Calculated properties

Within MACE-MPA-0 (machine-learned potential), CoRhFe2 (space group Cmmm) is found to have a G_H of 83.50 GPa and a VRH-averaged elastic modulus E of 220.5 GPa.
ordered GaP0.5Sb0.5 (space group P-4m2) (on the lattice of In2PSb) was studied in PBE (remark: doubtful), where its G_H equals 23.81 GPa, its VRH-averaged elastic modulus E equals 47.98 GPa, its C11 equals 49.85 GPa, its C12 equals -2.52 GPa, its C13 equals 1.08 GPa and its C33 equals 47.19 GPa.
wurtzite GaAs (on the lattice of AlAs) was studied in GFN1-xTB (tight binding), where its G_H equals 32.26 GPa, its VRH-averaged elastic modulus E equals 87.06 GPa, its C11 equals 143.8 GPa, its C12 equals 79.64 GPa, its C13 equals 61.70 GPa and its C33 equals 173.5 GPa. In the lab, unstrained GaAs (F-43m) shows a shear modulus of 46.6 GPa. In the lab, unstrained GaAs (zincblende, F-43m) shows a Young's modulus of 120 GPa.
WMoSe4 (space group P-6m2) was studied in rev-vdW-DF2, where its G_H equals 36.41 GPa, its VRH-averaged elastic modulus E equals 87.88 GPa, its C11 equals 184.0 GPa, its C12 equals 39.91 GPa and its C13 equals 11.68 GPa.
Within PET-OMat-S (machine-learned potential), CdHgSeTe (space group I-4m2) is found to have a G_H of 13.74 GPa, a VRH-averaged elastic modulus E of 36.75 GPa, a maximum phonon frequency at Γ (simulation cell) of 156.8 cm⁻¹, a relative energy vs. Pmm2 ordering of -1.455 meV/atom, a Voigt-Reuss-Hill Poisson ratio ν_VRH of 0.337 and a longitudinal sound speed in the polycrystalline material of 2.945 km s⁻¹.
Al2Ga4P3As3 (space group P3m1) was studied in GFN1-xTB (tight binding), where its G_H equals 31.48 GPa, its VRH-averaged elastic modulus E equals 80.11 GPa, its C11 equals 107.5 GPa, its C12 equals 41.94 GPa, its C13 equals 25.64 GPa and its C33 equals 126.4 GPa.
SiSn (space group P-6m2) was studied in PET-OMat-S (machine-learned potential), where its G_H equals 34.64 GPa, its VRH-averaged elastic modulus E equals 85.20 GPa, its C11 equals 102.8 GPa, its C12 equals 33.61 GPa, its C13 equals 20.01 GPa and its C33 equals 120.4 GPa.
Na3AsS3 (space group R3c) was studied in PET-MAD-S 1.6 (machine-learned potential), where its G_H equals 13.79 GPa, its VRH-averaged elastic modulus E equals 34.95 GPa, its C11 equals 51.86 GPa, its C12 equals 23.11 GPa, its C13 equals 14.97 GPa and its C33 equals 28.60 GPa.
WNb2ZrN4 (space group Cm) was studied in MACE-MPA-0 (machine-learned potential), where its G_H equals 118.6 GPa, its VRH-averaged elastic modulus E equals 313.7 GPa, its Voigt-Reuss-Hill Poisson ratio ν_VRH equals 0.322, its longitudinal sound speed in the polycrystalline material equals 6.851 km s⁻¹, its polycrystalline shear wave velocity equals 3.508 km s⁻¹ and its θ_D from elastic constants equals 524.0 K.
Within rev-vdW-DF2, brucite-type H2CdO2 is found to have a G_H of 23.98 GPa, a VRH-averaged elastic modulus E of 61.71 GPa, a C11 of 110.4 GPa, a C12 of 53.54 GPa and a C13 of 23.06 GPa.
Within PET-OMat-S (machine-learned potential), Hf3Si3N8 (space group P-6) is found to have a G_H of 43.52 GPa, a VRH-averaged elastic modulus E of 119.3 GPa, a C11 of 208.3 GPa, a C12 of 145.9 GPa, a C13 of 90.08 GPa and a C33 of 311.0 GPa.
Cu3Ge (space group Pm-3m) was studied in PET-OMat-S (machine-learned potential), where its G_H equals 28.17 GPa, its VRH-averaged elastic modulus E equals 78.06 GPa, its C11 equals 140.6 GPa, its C12 equals 100.4 GPa, its C44 equals 35.31 GPa and its Voigt-Reuss-Hill Poisson ratio ν_VRH equals 0.386.
Within SevenNet-0 (machine-learned potential), Ta3HfO8 (space group P4/mmm) is found to have a G_H of 74.62 GPa and a VRH-averaged elastic modulus E of 203.7 GPa.
Within rigid-ion Morse (force field), MnSiO3 (space group R-3) is found to have a G_H of 56.60 GPa, a VRH-averaged elastic modulus E of 152.1 GPa, a Voigt-Reuss-Hill Poisson ratio ν_VRH of 0.344, a longitudinal sound speed in the polycrystalline material of 7.340 km s⁻¹, a polycrystalline shear wave velocity of 3.579 km s⁻¹ and a θ_D from elastic constants of 558.5 K.
TiSiO4 (space group F-43m) was studied in AM05, where its G_H equals 25.97 GPa, its VRH-averaged elastic modulus E equals 72.50 GPa, its Voigt-Reuss-Hill Poisson ratio ν_VRH equals 0.396, its longitudinal sound speed in the polycrystalline material equals 8.958 km s⁻¹ and its polycrystalline shear wave velocity equals 3.720 km s⁻¹.
Within PET-OMat-S (machine-learned potential), Pd3Cu (space group Pmmm) is found to have a G_H of 44.44 GPa, a VRH-averaged elastic modulus E of 121.7 GPa, a Voigt-Reuss-Hill Poisson ratio ν_VRH of 0.370, a longitudinal sound speed in the polycrystalline material of 4.432 km s⁻¹, a polycrystalline shear wave velocity of 2.016 km s⁻¹ and a θ_D from elastic constants of 277.3 K.
Within PET-OMat-S (machine-learned potential), Cd2Mn2N (space group Cmmm) (remark: doubtful) is found to have a G_H of 29.41 GPa, a VRH-averaged elastic modulus E of 76.26 GPa, a Voigt-Reuss-Hill Poisson ratio ν_VRH of 0.296, a longitudinal sound speed in the polycrystalline material of 3.670 km s⁻¹, a polycrystalline shear wave velocity of 1.974 km s⁻¹ and a θ_D from elastic constants of 264.1 K.
AlGaInP3 (space group Cm) was studied in GFN1-xTB (tight binding), where its G_H equals 34.02 GPa, its VRH-averaged elastic modulus E equals 88.10 GPa, its Voigt-Reuss-Hill Poisson ratio ν_VRH equals 0.295, its H_V (empirical estimate) equals 5.136 GPa, its longitudinal sound speed in the polycrystalline material equals 5.660 km s⁻¹ and its polycrystalline shear wave velocity equals 3.052 km s⁻¹.
Within GFN1-xTB (tight binding), SnSi5 (space group P3m1) is found to have a G_H of 34.61 GPa, a VRH-averaged elastic modulus E of 90.19 GPa, a C11 of 123.7 GPa, a C12 of 52.43 GPa, a C13 of 46.06 GPa and a C33 of 151.2 GPa.
amakinite (H2FeO2) was studied in LDA+U, where its G_H equals 39.79 GPa, its VRH-averaged elastic modulus E equals 101.3 GPa, its C11 equals 163.6 GPa, its C12 equals 69.86 GPa, its C13 equals 34.20 GPa and its C33 equals 99.45 GPa.
Within SevenNet-l3i5 (machine-learned potential), ordered Sn0.25Si0.75O2 (space group C2) is found to have a G_H of 23.38 GPa and a VRH-averaged elastic modulus E of 41.50 GPa.
ordered Si0.5Ge0.5 (space group I-4m2) was studied in PET-MAD-S 1.6 (machine-learned potential), where its G_H equals 47.51 GPa, its VRH-averaged elastic modulus E equals 118.2 GPa, its C11 equals 147.0 GPa, its C12 equals 30.46 GPa, its C13 equals 53.29 GPa and its C33 equals 122.4 GPa.
Sn2Mg5O7 (space group C2/m) was studied in SevenNet-0 (machine-learned potential), where its G_H equals 38.95 GPa, its VRH-averaged elastic modulus E equals 97.15 GPa, its Voigt-Reuss-Hill Poisson ratio ν_VRH equals 0.247, its longitudinal sound speed in the polycrystalline material equals 5.184 km s⁻¹, its polycrystalline shear wave velocity equals 3.004 km s⁻¹ and its θ_D from elastic constants equals 422.7 K.
AlPtY (space group P-62m) was studied in PET-OMat-S (machine-learned potential), where its G_H equals 34.46 GPa, its VRH-averaged elastic modulus E equals 93.30 GPa, its C11 equals 141.5 GPa, its C12 equals 73.45 GPa, its C13 equals 98.43 GPa and its C33 equals 137.8 GPa.